DFT results

formula	space group	case	method	formation energy with Fermi level in mid gap [eV]
calcium gold antimonide Ca₂AuSb	Fm3̄m, cubic	selenium substitutional on antimony (Se_Sb), at the allowed chemical potentials that minimize its formation energy	r2SCAN+rVV10 with HSE06 band edges	1.37